crystal & space group & theory & remark & enthalpy of formation at 298 K (harmonic approximation) [eV per atom] \\
\hline
AlB2 & P6/mmm, hexagonal & optB88-vdW//rev-vdW-DF2 & not checked against measurements & -0.045 \\